DFT results

formula; system; functional; remark; IR intensity loss per cell (equivalent single line of the same peak height) [km/mol]
hydroxylated (101) face of α-cristobalite SiO2 with 4.9 OH nm⁻² present as single silanols; loss peak (mostly the O-H stretch of OH bonded to Si) in the infrared difference spectrum (after less before, reacting groups only, field normal to the surface, 20 cm-1 line width) of the step O-SiH2I* + H2O → O-SiH2(OH)* + HI (earlier: SiH2I2 binds at O-H and loses I as HI), 1.6 nm² surface cell; r2SCAN+rVV10; "not checked against measurements; the product may have lower forms"; 38